| Crystal | Space group | System | Method | Calculated bandgap [eV] |
|---|---|---|---|---|
| (11-20)-oriented Sc2ZrO surface | P63/mmc, No. 194 | 6.3 Å thick | HISS | 0.00 |